First-principles data

Compound & Space group & Case & Functional & Remark & Result \\
\hline
UCo2Si2(103) slab & I4/mmm & - & r²SCAN & on (103), next to Si and U & energy of H2's fragments side by side in r2SCAN -0.76 eV \\
V5GeSi2(100) slab & Fmmm & - & r²SCAN & on (100), next to V & energy of H2's fragments side by side in r2SCAN -2.00 eV \\
Ti3Cr2Ge3(0001) slab & P6_3/mcm & - & r²SCAN & on (0001), next to Cr and Ti & energy of H2's fragments side by side in r2SCAN -1.59 eV \\
ZnSc4N3 & P63/mmc & (0001) surface & r²SCAN & on the Sc side of (0001), next to Sc & energy of H2's fragments side by side in r2SCAN -2.92 eV; transition-state energy for splitting H2 in r2SCAN 0.00 eV \\
Zr5Al2C3(0001) slab & R-3m & - & r²SCAN & on the Zr side of (0001), next to Zr & energy of H2's fragments side by side in r2SCAN -2.58 eV \\
HfTaGe(210) slab & Pnma & - & r²SCAN & on (210), next to Hf and Ta & energy of H2's fragments side by side in r2SCAN -2.23 eV \\
NbPd6Ag(001) slab & P4/mmm & - & r²SCAN & on the PdAg side of (001), next to Ag and Pd & energy of H2's fragments side by side in r2SCAN -0.73 eV \\
GdAlO3 perovskite(010) slab & Pnma & - & r²SCAN & on (010), next to Gd and O & energy of H2's fragments side by side in r2SCAN -0.40 eV \\
Ni4PdPt3(112) slab & P4/mmm & - & r²SCAN & on (112), next to Ni, Pd and Pt & energy of H2's fragments side by side in r2SCAN -1.00 eV \\
Y3Cu2Al7(02-21) slab & R-3m & - & r²SCAN & on (02−21), next to Al and Y & energy of H2's fragments side by side in r2SCAN -1.25 eV \\
BiTh2N2(001) slab & I4/mmm & - & r²SCAN & on the Th side of (001), next to Th & energy of H2's fragments side by side in r2SCAN -1.31 eV; transition-state energy for splitting H2 in r2SCAN -0.04 eV \\
YNiGe2 & Cmcm & (131) surface & r²SCAN & on (131), next to Ni and Y & energy of H2's fragments side by side in r2SCAN -0.28 eV \\
Hf2TaGe2(211) slab & P4/mbm & - & r²SCAN & on (211), next to Hf and Ta & energy of H2's fragments side by side in r2SCAN -2.46 eV \\
YMg2Ga4(010) slab & Immm & - & r²SCAN & on (010), next to Ga & energy of H2's fragments side by side in r2SCAN 0.23 eV \\
K3Tl3Bi2(010) slab & Cmcm & - & r²SCAN & on (010), next to Tl & energy of H2's fragments side by side in r2SCAN 0.68 eV \\
Hf3ZrN(010) slab & Pmn2_1 & - & r²SCAN & on (010), next to Hf and Zr & energy of H2's fragments side by side in r2SCAN -2.24 eV \\
Y2BiO2(001) slab & I4/mmm & - & r²SCAN & on (001), next to Bi and Y & energy of H2's fragments side by side in r2SCAN -0.01 eV \\
KSbO3-type La3Ir3O11(110) slab & - & - & r²SCAN & on the O side of (110), next to Ir and O & energy of H2's fragments side by side in r2SCAN -2.20 eV \\
Cu2CdGeTeS3 & Cm & (010) surface & r²SCAN & on (010), next to Cd, Cu and S & energy of H2's fragments side by side in r2SCAN -0.02 eV \\
antiperovskite Ti3AlC(100) slab & - & - & r²SCAN & on the TiAl side of (100), next to Al and Ti & energy of H2's fragments side by side in r2SCAN -0.78 eV \\
MgPd2Si(130) slab & Cmcm & - & r²SCAN & on (130), next to Mg and Pd & energy of H2's fragments side by side in r2SCAN -0.20 eV \\